{"compound": "zincblende InP", "space_group": "F4̄3m", "system": "nitrogen–hydrogen complex (N_{P}–Hᵢ), charge 0, spin 1/2, about C3v symmetry, nucleus: In with 1 H at 2.32 Å and 3 P at 2.55 Å, with the most spin", "method": "HSE06", "remark": "the isotropic part lacks core polarization", "Fermi contact hyperfine parameter a of ¹¹⁵In [MHz]": 2134, "anisotropic ¹¹⁵In hyperfine interaction constant b (A∥ = a + 2b) [MHz]": 135}
{"compound": "bixbyite In₂O₃", "system": "selenium replacing oxygen (Se_{O}), charge +1, spin 1/2, about C1 symmetry, nucleus: In with 6 O at 2.11 to 2.27 Å, 4.48 Å from the atom with the most spin", "method": "r2SCAN on HSE06 geometries", "remark": "this charge is never the stable one; rough, as it's sensitive to the k-mesh; the isotropic part lacks core polarization", "Fermi contact hyperfine parameter a of ¹¹⁵In [MHz]": -32.5, "anisotropic ¹¹⁵In hyperfine interaction constant b (A∥ = a + 2b) [MHz]": 6.87}
{"compound": "InGaZnO₄", "space_group": "P2/m", "system": "hafnium–lithium complex (Hf_{In}–Li_{Zn}), Ga and Zn ordered in rows, charge +1, spin 1/2, on the In site with 6 O at a mean 2.19 Å, about C1 symmetry, nucleus: In with 6 O at 2.16 to 2.23 Å, 4.63 Å from the atom with the most spin", "method": "PBEsol on HSE06 geometries", "remark": "the isotropic part lacks core polarization", "Fermi contact hyperfine parameter a of ¹¹⁵In [MHz]": -21.3, "anisotropic ¹¹⁵In hyperfine interaction constant b (A∥ = a + 2b) [MHz]": 0.64}
{"compound": "wurtzite GaN", "system": "indium–vacancy complex (In_{Ga}–V_{Ga}), charge -1, spin 1, about Cs symmetry, nucleus: In with 4 N at 2.04 to 2.19 Å, part of the defect, 4.57 Å from the atom with the most spin", "method": "PBEsol on HSE06 geometries", "remark": "the isotropic part lacks core polarization", "Fermi contact hyperfine parameter a of ¹¹⁵In [MHz]": -25.7, "anisotropic ¹¹⁵In hyperfine interaction constant b (A∥ = a + 2b) [MHz]": 2.23}